formula & space group & method & result \\
\hline
Cs$_2$F$_5$ORuTl & I4mm & r²SCAN & shortest Ru–O distance 1.78 Å; shortest Ru–F distance 2.01 Å; shortest Tl–O distance 2.64 Å; shortest Cs–F distance 3.28 Å \\
C$_8$H$_{13}$CdCl$_2$N$_5$O$_4$ & P$\bar{1}$ & r2SCAN+rVV10 & electron band mass 14.00 mₑ \\
Sc2Mg3Pd4 & P-3m1 & r²SCAN & ε$_2$ at 3 eV excluding the intraband (Drude) term 9.1; ε$_2$ at 5 eV excluding the intraband (Drude) term 6.4 \\
B$_2$FeNb$_2$ & P4/mbm & r²SCAN & d ln μ/d ln V of the magnetic moment μ 1.32; inverse volume compressibility 246 GPa \\